Task: estimate the r2SCAN+rVV10 result for a lone Os adatom on TiN(111) with O filling all the sites that the next N layer would occupy (remark: the adatom is metastable, as it's lower once it enters or rearranges the surface; an idealized termination).
Answer: distance to the nearest O atom (at its lowest site) 1.92 Å, height above the clean surface's outermost atom (at its lowest site) 0.72 Å, Bader charge (at its lowest site) 0.14 e and magnitude of its Hirshfeld spin moment (at its lowest site) 0.00 μB